Q: What does DFT (r2SCAN) give for GaAl3BAs5 in R3m (-1.5% biaxial strain in the (0001) plane)?
A: The lowest ω_opt(Γ) (< 0 if imaginary) is 51.51 cm⁻¹.